DFT results

Task: estimate the HISS result for H interstitial in an amorphous Sn-Zn mixed oxide (Sn:Zn = 1:2 by moles of metal) (Δμ = 0 relative to ½H₂, EF = CBM, sample 6 with 154 atoms) (remark: a learned potential made the glass; not checked against measurements).
Answer: E_form (q = +1, most stable site) -0.63 eV, ΔEf(q = -1) at the lowest-energy site, with q = -1 limited to the hydride 0.04 eV and formation energy E_f at the most favorable site for OH with two neighboring trapped electrons at charge -1 -0.19 eV